First-principles data

MnIrCoGe (space group F-43m), under 9 GPa
functional: r2SCAN-L
V/N: 13 Å³ per atom